When the (0001) facet of YSI (space group R-3m) is calculated with r2SCAN+rVV10, the ionization potential (semilocal DFT) is 6.18 eV and the semilocal electron affinity χ = E_vac − E_C is 3.51 eV.